transition-state theory on r²SCAN+rVV10 predicts that the reaction C3H7* → H* + C3H6(g) (β-hydride elimination; the group's β H atom goes to a surface Ge atom that is two bonds from its site) at the two atoms of one dimer (Ge-C3H7 and Ge-H) on Si(001)-2×1 topped by a layer of Ge and otherwise clean (cell area 2.36 nm²) (remark: not checked against measurements; a spin crossing wasn't calculated; a state with two lone dangling bonds may have a lower, spin-polarized form; the products lie above the transition state) has a base-10 logarithm of the rate constant in s⁻¹ for crossing the activation barrier at 400 °C of 2.2, a base-10 logarithm of the rate constant in s⁻¹ for crossing the activation barrier at 600 °C of 4.7, a base-10 logarithm of the rate constant in s⁻¹ for crossing the activation barrier at 800 °C of 6.2 and a base-10 logarithm of the rate constant in s⁻¹ for crossing the activation barrier at 1000 °C of 7.3.

transition-state theory on HSE06-D3(BJ)//r²SCAN+rVV10 predicts that the reaction GaCH3* → Ga* + CH3* (decomposition of an adsorbed fragment; the group's CH3 moves to a surface Ge atom that is two bonds from its site) bridging the two atoms of one dimer (Ge and Ge) on otherwise uncovered germanium (001) surface with 2×1 periodicity (2.56 nm² supercell) (remark: r2SCAN+rVV10 missed its lab check on barriers; the surface rearranged as it relaxed) has a log10(k/s⁻¹) from the start of the reaction path at 300 °C of 3.6, a log10(k/s⁻¹) from the start of the reaction path at 400 °C of 4.9 and a log10(k/s⁻¹) from the start of the reaction path at 500 °C of 5.9.

transition-state theory on rev-vdW-DF2//r²SCAN+rVV10 gives the reaction Al-O-H* + InMe3 → Al-O-InMe2* + CH4 (next cycle's ligand exchange; following O-H* + AlMe3 → O-AlMe2* + CH4 and then O-AlMe2* + H2O → O-AlMe(OH)* + CH4 and then O-AlMe(OH)* + H2O → O-Al(OH)2* + CH4; the grafted Al is bonded to one O and one OH of the surface) on α-cristobalite SiO2(101) with 4.9 single silanols per nm² (1.63 nm² cell) (remark: r2SCAN+rVV10 missed its lab check on barriers; the reference surface relaxed to a lower form; the starting fragment isn't quite the equation's) a base-10 log of the elementary-step rate constant, in s⁻¹, from the adsorbed initial state at 100 °C of 9.5, a base-10 log of the elementary-step rate constant, in s⁻¹, from the adsorbed initial state at 200 °C of 10.2, a base-10 log of the elementary-step rate constant, in s⁻¹, from the adsorbed initial state at 300 °C of 10.7 and a base-10 log of the elementary-step rate constant, in s⁻¹, from the adsorbed initial state at 400 °C of 11.0.

transition-state theory on HSE06-D3(BJ)//r²SCAN+rVV10 with a ωB97M-V cluster correction predicts that the reaction Si-H* + WCl5 → Si-WCl4* + HCl (ligand exchange on a hydrogen-ended surface) on H:Si(100)-2×1 with both atoms of every dimer singly terminated (cell area 1.18 nm²) (remark: not checked against measurements) has a base-10 log of the elementary-step rate constant, in s⁻¹, from the adsorbed initial state at 300 °C of 3.4 and a base-10 log of the elementary-step rate constant, in s⁻¹, from the adsorbed initial state at 400 °C of 4.9.

transition-state theory on r²SCAN+rVV10 predicts that the reaction N-AlMe2* + NH2 → N-AlMe(NH2)* + Me (ligand's substitution by a radical; following N-H* + AlMe3 → N-AlMe2* + CH4; the grafted Al is bonded to one N and one NH2 of the surface) on AlN(10-10) with adsorbed NH2 (one per top Al) and H (one per top N) (0.93 nm² supercell) (remark: not checked against measurements) has a log10[k(300 °C)/s⁻¹], starting from the adsorbed state of 3.6 and a log10[k(400 °C)/s⁻¹], starting from the adsorbed state of 4.9.

transition-state theory on rev-vdW-DF2//r²SCAN+rVV10 gives the etch step (*N)2(*NH)SiF + HF(g) + HF(g) → (*N)(*NH)SiF2 + *NH + HF(g) (HF breaking the Si-N back bond (to *N), with a second HF as the proton's relay) on amorphous Si3N4 surface with 4.3 F/nm² and 4.3 NH/nm² (Si site with initial bond lengths Si-F 1.59 Å and Si-N 1.69, 1.80, 1.84 Å, breaking the 1.80 Å bond, 1.16 nm² cell) (remark: r2SCAN+rVV10 missed its lab check on barriers; its edge-sharing tetrahedra may be unusually reactive; one patch of a glass that a learned potential made; one site of one small amorphous model; the surface is metastable, as it has a lower form) a log base 10 of the per-second reaction rate constant of the adsorbed species at 25 °C of -8.7, a log base 10 of the per-second reaction rate constant of the adsorbed species at 250 °C of -0.1 and a log base 10 of the per-second reaction rate constant of the adsorbed species at 600 °C of 4.5.

transition-state theory on HSE06-D3(BJ)//r²SCAN+rVV10 predicts that the reaction O-H* + O-Ta(NtBu)(NEt2)2* → (O)2Ta(NtBu)(NEt2)* + HNEt2 (later ligand exchange; following O-H* + Ta(NtBu)(NEt2)3 → O-Ta(NtBu)(NEt2)2* + HNEt2; the grafted Ta is bonded to two O and one OH of the surface) on hydroxylated monoclinic HfO2 (001) with a bridging OH density of 7.6 nm⁻² (cell area 1.06 nm²) (remark: r2SCAN+rVV10 missed its lab check on barriers; the products lie above the transition state) has a base-10 logarithm of the rate constant in s⁻¹ for crossing the activation barrier at 100 °C of -1.2, a base-10 logarithm of the rate constant in s⁻¹ for crossing the activation barrier at 200 °C of 1.8, a base-10 logarithm of the rate constant in s⁻¹ for crossing the activation barrier at 300 °C of 3.7 and a base-10 logarithm of the rate constant in s⁻¹ for crossing the activation barrier at 400 °C of 5.1.

transition-state theory on rev-vdW-DF2//r²SCAN+rVV10 gives the reaction PH2C(CH3)3(g) → PHC(CH3)3* + H* (dissociative adsorption; PHC(CH3)3 goes to the Ga atom and H to the As atom) at two bonded surface atoms (bare Ga and bare As) on clean (111)A surface of GaAs with 2×2 reconstruction (1.66 nm² supercell) (remark: r2SCAN+rVV10 missed its lab check on barriers) a log10[k(400 °C)/s⁻¹], starting from the adsorbed state of 3.5, a log10[k(550 °C)/s⁻¹], starting from the adsorbed state of 5.3 and a log10[k(700 °C)/s⁻¹], starting from the adsorbed state of 6.5.